Simulation summary

Sn4OF6(001) slab (space group P212121), film thickness 8.0 Å / r2SCAN / E_vac − E_CBM: 2.05 eV
TaAlCo2Cu2 (space group Imm2) / r2SCAN / mean Cu–neighbor distance (6 nearest neighbors): 2.341 Å
palladium(IV) fluoride, (100)-oriented slab, thickness of about 12 Å, with substitution of the outermost F by Br / r2SCAN / E_vac − E_CBM: 7.69 eV
1T-titanium(IV) telluride, Ga on the Ti site (Ga_Ti), sublattice concentration 1/9 / rVV10 / average DOS within approximately ±0.4 eV of the Fermi level: 0.575 states/eV per atom
MoNi7 (space group P-6m2), neutral antisite Mo on the Ni sublattice (Mo_Ni) (site 3 of 3), in the molybdenum-rich limit, using a cell of 24 atoms / r2SCAN+SOC / formation energy E_f: 0.39 eV
SrAu3Sn2 (space group C2/m), (110) surface, 9.2 Å film / LDA (remark: doubtful: it includes the strain energy of another functional's geometry) / surface energy per unit area: 1.03 J m-2
Sr3Pd (space group Cmcm), Ba on the Sr site (Ba_Sr) (14-fold site), sublattice concentration 1/18 / optB88-vdW / average DOS within approximately ±0.4 eV of the Fermi level: 0.671 states/eV per atom
TiAgIn (space group C2/m), (001) surface, 9.6 Å film / PBEsol / theoretical bandgap: 0.00 eV
MgLa14Bi (space group P4/mmm), neutral La vacancy (site 1 of 5), 32-atom cell / r2SCAN / average outward displacement of the defect's nearest neighbors: 0.021 Å / maximum change in position of a host atom: 0.131 Å
Ir3S2 (space group R32) / HSE06 / average DOS within approximately ±0.4 eV of the Fermi level: 0.459 states/eV per atom
BaSnNb2O8 (space group C2/m) / PBEsol / B_0: 41 GPa
ordered CdS0.75Te0.25 (space group Pm), neutral missing Cd atom (v_Cd) (site 2 of 4), 32-atom host supercell / AM05 / largest single-site spin moment (m_max): 0.000 μB